DFT results

crystal & space group & theory & result \\
\hline
Ca$_3$Bi$_2$ & R$\bar{3}$c & r2SCAN shifted to the HSE06 gap with spin–orbit coupling & refractive index perpendicular to the c axis at 589 nm 3.70; refractive index at 589 nm for light polarized along c 3.59 \\
Cs$_2$VSeS$_2$ & C2/m & r2SCAN+rVV10 shifted to the HSE06 gap & refractive index n along [010] at λ = 589 nm 2.03; RI at 589 nm (vibration direction 3° from a) 2.29; index of refraction at 589 nm almost perpendicular to the ab-plane 2.50 \\